DFT results

vanadium(IV) selenide (P-3m1, no. 164), two-dimensional (2D) nanosheet, 4 layers; HSE03 (remark: not the ground state); magnetization M: 0.4 μ_B/atom